{"compound": "RuSi", "space_group": "Pm-3m", "system": "H trapped at a vacancy of Si", "method": "PBEsol on rescaled r²SCAN geometries", "remark": "not checked against measurements", "log₁₀ cv for 50% H trapping at 100 °C (cv in vacancies per host atom)": -18.2, "log₁₀ cv for 50% H trapping at 400 °C (cv in vacancies per host atom)": -10.3, "log₁₀ cv for 50% H trapping at 800 °C (cv in vacancies per host atom)": -6.7}